DFT results

| crystal | space group | theory | remark | formation energy per atom [eV atom⁻¹] |
|---|---|---|---|---|
| LiCuGa2Se3S | P1 | rMS-RPBEl | doubtful: it includes the strain energy of another functional's geometry | -0.7 |